DFT results

formula	symmetry	system	theory	remark	result
W	#223	A15 structure, in tension along [111], other stresses relaxed	r2SCAN	-	ε_trans (⊥ load, ⊥ [1-10]) at ε_axial = +15% -4.5 %; ε_trans (⊥ load, ⊥ [1-10]) at ε_axial = +17.5% -5.3 %; ε_trans (⊥ load, ⊥ [1-10]) at ε_axial = +20% -6.1 %; ε_trans (⊥ load, ⊥ [1-10]) at ε_axial = +22.5% -6.8 %
V_O near the HfO2/Si(001) interface	-	2.7 Å into the amorphous HfO2 from interface 1, the upper (001) face of Si against HfO2, total charge 0, reaction: the O vacancy + H2 → 2 H on its cations	RPBE	one path at one site in one model; the H2 is bound to the site; a doubtful saddle; no saddle lies above both ends; not checked against measurements	reverse barrier 1.94 eV
otherwise H-passivated Si(111) surface	-	reaction AsH2C(CH3)3(g) → AsHC(CH3)3* + H* (dissociative adsorption) at two neighbouring top atoms (bare Si and bare Si), 1.15 nm² cell	r²SCAN+rVV10	-	transition-state interatomic distance of the As–Si bond made in the reaction 2.38 Å; transition-state interatomic distance of the H–Si bond made in the reaction 2.21 Å; R(As-H) in the transition-state geometry, bond broken 1.63 Å; lower bound on the imaginary mode frequency at the first-order saddle point 226 cm^-1
reaction cyclo[CH2CHCHCHCHCH]* → C6H6* + H* on Si/Ti-terminated Ti5Si3(0001)	-	-	harmonic transition-state theory on RPBE//rev-vdW-DF2	the program warned about an electronic state	log10 of the forward rate constant in s⁻¹ at 200 °C 8.3; log10 of the forward rate constant in s⁻¹ at 300 °C 9.2; log10 of the forward rate constant in s⁻¹ at 400 °C 9.9; lg(k_rev/s⁻¹) at 300 °C, site-normalised, unit coverages -3.0
gas-phase reaction Sn(CH3)2F2 + HF → Sn(CH3)F3 + CH4	-	-	ωB97M-V//ωB97X-D3(BJ)	-	Eckart tunnelling correction κ for the highest-energy TS at 100 °C 2.5; Eckart tunnelling correction κ for the highest-energy TS at 200 °C 1.7; Eckart tunnelling correction κ for the highest-energy TS at 300 °C 1.4; Eckart tunnelling correction κ for the highest-energy TS at 400 °C 1.3
product complex of the gas-phase ligand exchange Sn(N(CH3)2)4 + BH3 → SnH(N(CH3)2)3 + BH2N(CH3)2	-	singlet	ωB97M-V//ωB97X-D3(BJ)	not checked against measurements	enthalpy relative to the separated reactants at 298 K -241.7 kJ/mol
α-Al2O3	-	Si–Zn complex (Si_Al–Zn_Al), in its lowest form at each charge	DD-r²SCAN	the supercell may bias an open shell's anisotropy; not checked against measurements	sensitivity of the defect formation energy to biaxial tensile strain in the (001) plane, charge state +1, electron chemical potential at the VBM 50 meV/%; dE_f/dε for uniaxial stress ∥ [100] (ε > 0 in tension, q = +1, E_F = E_VBM, min. over orientations) -11 meV/%; strain coefficient of the formation energy (tension positive) for uniaxial loading along [100] with free lateral relaxation, most positive over orientations, charge +1, Fermi level at E_V 43 meV/%
bare diamond(100), with symmetric dimers (2×1)	-	surface C atom (bonded to 3 C, and to Cl of the adsorbate; 0.1 Å above the adsorbate-free surface's top heavy atom) beside intact adsorbed HfCl4, coverage 0.99 per nm²	r²SCAN+rVV10	a lower magnetic state wasn't used	shortest C–C bond 1.52 Å; largest bonded C–C distance 1.60 Å; surface–adsorbate C–Cl bond length 1.84 Å
wurtzite AlN co-doped with 12.5% Mg and 12.5% Zr on the cation sublattice, with the dopants forming complete columns along the c axis	-	stress-free, Al36Mg6Zr6N48 cell, lowest unconstrained path found for polarization reversal in 48 formula units	r²SCAN+rVV10	-	V_TS per cation 22.58 Å³; transition-state c/a ratio 1.553; calculated E_g (at the transition state) 3.1 eV
amorphous In-Ga oxide (In:Ga = 2:1)	-	O atom (bonded to 3 In and 1 Ga; 3.03 Å from the defect) at interstitial H (charge -1; as a hydroxyl; nearest metals In at 2.5 Å, Ga at 2.6 Å, In at 2.6 Å, In at 2.7 Å and In at 3.3 Å)	r2SCAN	such values missed their lab check; a learned potential made the glass; metals trap two of the electrons, and in HSE06 such forms are almost never as stable as charge +1	¹⁷O quadrupole coupling constant (C_Q) 3.05 MHz; quadrupolar asymmetry parameter η_Q 0.40
reaction HF + Si(OH)3(CH2F) → CH3F + SiF(OH)3 in aqueous solution	-	undissociated molecules at 1 mol/L in pure water, no explicit solvent	ωB97M-V/SMD//B3LYP-D4	checked against only a few measurements; the continuum hydrates HF too weakly	ΔG at 25 °C -156.1 kJ/mol; electronic reaction energy ΔE -153.1 kJ/mol
monoclinic Ga2O3	-	substitutional As on the Ga site, charge +1, spin 1/2, on the Ga site with 4 O at a mean 1.84 Å, about Cs symmetry, nucleus: Ga with 4 O at 1.83 to 1.86 Å, 5.89 Å from the atom with the most spin	HSE06	this charge is never the stable one	⁶⁹Ga nuclear quadrupole coupling eQV_zz/h 14.3 MHz; electric field gradient asymmetry parameter 0.75; Voronoi spin population of the atom 0.003 electrons; site-projected net spin of s character (PAW sphere) 0.001 electrons; p-orbital spin population in the atom's PAW sphere 0.002 electrons
surface reaction SiBr2Cl(a) → SiBrCl(a) + Br(a) on the Si termination of HfSi(210) (unit cell axes b < c < a)	-	-	optB88-vdW//rev-vdW-DF2	not checked against measurements	ΔE of reaction with adsorbates at infinite separation -0.33 eV
an extra O atom in amorphous Ti47N33O20	-	mean over cells, without zero-point energy	PBEsol on rescaled r²SCAN geometries	not checked against measurements; the glass itself settled at a site, which makes this unsure; a cell of the glass isn't fully settled; the settled glass's own saddles weren't calculated, which makes the barrier unsure; a most stable site has a host atom moved to another place, and a lower one may have been missed; one hop may have a higher saddle; an unconverged hop may be higher; exchange with the host's own atoms wasn't searched, and may be easier; for H in metallic glasses such barriers are mostly above the measured ones; a learned potential made the glass	activation energy for diffusion 2.81 eV
second intermediate in the F⁻-mediated aqueous cleavage of the Si-N bond of the SiCN model cluster Si(OH)3-N(CH3)SiH3	-	3 further explicit waters, etchant at 1 mol/L, associative path; at this point: adduct	ωB97M-V/SMD//B3LYP-D4	-	WBI of the Si–N bond to the leaving group 0.36; partial charge on the central Si from IAO population analysis 1.89 e; partial charge on the leaving nitrogen from intrinsic atomic orbital analysis -0.79 e; Si-F WBO (newly formed bond) 0.51
VN	#187	vacancy-mediated migration of Mn, on N's site, paired with a vacancy of N	r2SCAN	-	Bader charge on Mn at the saddle point -0.52 e; m_Mn at the TS 0.12 μ_B; relaxation volume ΔV_rel at the transition state 11.8 Å³; minimum Mn-N distance at the transition state 2.00 Å; minimum Mn-V distance at the transition state 2.07 Å